According to PBE+D3(BJ), lithium aluminum tetrabromide [Cmmm] (remark: without LO-TO splitting) has a highest phonon wavenumber at q = 0 (without LO–TO splitting) of 356 cm^-1.
According to PBE, Ni2GaAs [Pmn21] (+2% strain applied along the [010] axis) has a theoretical bandgap energy of 0.0 eV.